formula  symmetry  case  method  conduction-band effective mass [m_e]
Al2B3N5  C2  +3% biaxial strain in the (001) plane  PBEsol  0.40